BaPbZr₂O₆ (Pmm2) by LAK (remark: doubtful) -> effective mass of electrons 0.74 m0
Sn₆MgZnO₈, 2D sheet, +1% biaxial strain in its plane by PBEsol -> effective mass of electrons 0.51 m0
Cd₂Zn₆S₅Se₃ (P3m1), +0.5% biaxial strain in the (11-20) plane by PBEsol -> effective mass of electrons 0.12 m0
InGa₂N₃ (I4̄m2) by PBEsol -> effective mass of electrons 0.08 m0
wurtzite AlN (P63mc), -3% uniaxial strain along [11-20] by PBE -> effective mass of electrons 0.30 m0
Al₄P₃As (Cm) by RPBE (remark: doubtful) -> effective mass of electrons 0.34 m0
BaCaTi₂O₆ (I4̄2m) by PBE -> effective mass of electrons 1.10 m0
Ca₂ZrHfO₆ (P4mm) by PBE -> effective mass of electrons 0.67 m0
LiNbS₃ (R3c), -1.5% biaxial strain in the (0001) plane by r2SCAN -> effective mass of electrons 0.81 m0
SnSi3O8 (C2/m), at 6 GPa by WC -> effective mass of electrons 0.40 m0
BaPbZr₂S₆ (P4/mmm) by PBEsol -> effective mass of electrons 0.23 m0
LaScAl2O6 (I-42m) by optB86b-vdW -> effective mass of electrons 1.37 m0
HfTiO₄ (Pc) by revPBE -> effective mass of electrons 2.06 m0
As4Se3S3, sheet, +4% uniaxial strain along a shortest lattice vector, other dimensions held by PBEsol -> effective mass of electrons 0.91 m0
SnZnO₂ (P4mm) by r²SCAN+D3(BJ) -> effective mass of electrons 0.53 m0
As₄P₃Cl₃ (Pc), +2.25% biaxial strain in the (001) plane, other dimensions held by PBE+D3(BJ) -> effective mass of electrons 0.53 m0